DFT results

r2SCAN meta-GGA gives a (100) slab of IrB [Cmcm] (4.0 Å film) a work function Φ of 5.16 eV.